Calculated properties

Q: What does PBEsol give for MgZn4Se2Te3 (R3m)?
A: The m_e* is 0.12 m_0.

Q: What does SCAN0 give for Li2TiO3 (Cmmm)?
A: The calculated band gap is 4.82 eV.

Q: What does r²SCAN+D3(BJ) give for BiPTe2S (P2/m)?
A: The ρ is 6.202 g/cm3, the ⟨d_NN⟩ is 2.687 Å, the unit-cell parameter a is 7.142 Å, the lattice parameter b is 4.008 Å, the cell parameter along the c axis is 10.17 Å and the lattice angle β of the conventional cell is 104.0 deg.

Task: estimate the AM05 result for rhombohedral KNbO3 (R3m).
Answer: calculated band gap 2.00 eV

Task: estimate the r²SCANh result for SnGeO4 (I-4m2) (-1.6% biaxial strain in the (001) plane).
Answer: calculated band gap 2.98 eV

Q: What does r²SCAN+D3(BJ) give for Zr3S3Se2Te (Cm) (-1.5% biaxial strain in the (001) plane)?
A: The unit-cell parameter a is 19.20 Å, the lattice parameter b is 3.705 Å, the cell parameter along the c axis is 6.297 Å, the ρ is 4.864 g/cm3, the ⟨d_NN⟩ is 2.605 Å and the distance from selenium to the closest atom in its first coordination shell is 2.652 Å.

Q: What does PET-MAD-S 1.6 (machine-learned potential) give for Mg2CdHgS2Se2 (Pmm2) ((010)-plane biaxial strain: +1.5%)?
A: The mean atomic volume is 26.3 Å3/atom.

Task: estimate the PBEsol+DMFT result for AuCoS2 (P6_3/mmc).
Answer: largest persistent d-electron local moment in the paramagnet 0.020 μB and max. instantaneous d moment 1.270 μB

Task: estimate the r2SCAN result for Mg4Ag3Ga (P4/mmm).
Answer: density of states within about 0.2 eV of the Fermi energy 0.257 states/eV per atom

Task: estimate the r2SCAN result for InGaN2 (P-4m2) (remark: doubtful: two programs disagree under PBEsol).
Answer: c-axis κ_lat at room temperature 75.43 W m-1 K-1

Task: estimate the PBEsol result for Be2CuAlS4 (I-42m).
Answer: enthalpy of formation -0.95 eV atom⁻¹

Q: What does WC give for LiScSSe (P3m1)?
A: The mean atomic volume is 20.7 Å3/atom.